{"formula": "Sr₅Bi₂Te₂", "sg": "Cmce", "case": "V_Te⁰", "xc": "r2SCAN+rVV10", "net magnetic moment of the vacancy supercell relative to the pristine supercell [Bohr magnetons]": 0.00}
{"formula": "FeNiPt₂", "sg": "P4/mmm", "case": "V_Fe⁰", "xc": "r2SCAN", "net magnetic moment of the vacancy supercell relative to the pristine supercell [Bohr magnetons]": -3.82}
{"formula": "Hf₂TiNb₄C₅", "sg": "P3m1", "case": "V_C⁰", "xc": "r2SCAN", "net magnetic moment of the vacancy supercell relative to the pristine supercell [Bohr magnetons]": 0.00}
{"formula": "TiB4O2N4", "sg": "P-1", "case": "neutral N vacancy", "xc": "r2SCAN", "net magnetic moment of the vacancy supercell relative to the pristine supercell [Bohr magnetons]": 0.00}
{"formula": "Rb2Ir3O8", "sg": "C2/m", "case": "neutral O vacancy", "xc": "r2SCAN", "net magnetic moment of the vacancy supercell relative to the pristine supercell [Bohr magnetons]": 0.00}
{"formula": "Zr₁₂Co₁₅Al₃₂", "sg": "R3̄m", "case": "V_Co⁰", "xc": "r2SCAN", "net magnetic moment of the vacancy supercell relative to the pristine supercell [Bohr magnetons]": 5.93}
{"formula": "TaNbC₂", "sg": "R3̄m", "case": "V_C⁰", "xc": "r2SCAN", "net magnetic moment of the vacancy supercell relative to the pristine supercell [Bohr magnetons]": 0.00}
{"formula": "K₃NdV₂O₈", "sg": "P2₁/m", "case": "v_O⁰", "xc": "r2SCAN", "remark": "4f moments left out", "net magnetic moment of the vacancy supercell relative to the pristine supercell [Bohr magnetons]": 0.00}
{"formula": "AlSiC₂", "sg": "P3̄m1", "case": "V_Si⁰", "xc": "r2SCAN", "net magnetic moment of the vacancy supercell relative to the pristine supercell [Bohr magnetons]": 0.00}
{"formula": "Zr₃MnPd₁₂", "sg": "P4/mmm", "case": "V_Zr⁰", "xc": "r2SCAN", "net magnetic moment of the vacancy supercell relative to the pristine supercell [Bohr magnetons]": 0.00}
{"formula": "Li₂Al₂W₃TeO₁₆", "sg": "Cmm2", "case": "V_O⁰", "xc": "r2SCAN", "net magnetic moment of the vacancy supercell relative to the pristine supercell [Bohr magnetons]": 0.00}
{"formula": "Cu3SbSe4", "sg": "I-42m", "case": "neutral Sb vacancy", "xc": "r2SCAN+rVV10", "net magnetic moment of the vacancy supercell relative to the pristine supercell [Bohr magnetons]": 0.00}
{"formula": "Ag₂MgSn₃Se₂S₆", "sg": "R3̄m", "case": "V_Ag⁰", "xc": "r2SCAN", "net magnetic moment of the vacancy supercell relative to the pristine supercell [Bohr magnetons]": 1}
{"formula": "YZr₁₅O₁₂N₁₃", "sg": "R3", "case": "V_N⁰", "xc": "r2SCAN", "net magnetic moment of the vacancy supercell relative to the pristine supercell [Bohr magnetons]": 0.00}
{"formula": "high-temperature Na₂Ti₃Cl₈", "case": "V_Ti⁰", "xc": "r2SCAN+U", "net magnetic moment of the vacancy supercell relative to the pristine supercell [Bohr magnetons]": 0.00}
{"formula": "K₃Au₄Te₄", "sg": "P6₃/mmc", "case": "V_K⁰", "xc": "r2SCAN", "net magnetic moment of the vacancy supercell relative to the pristine supercell [Bohr magnetons]": 0.00}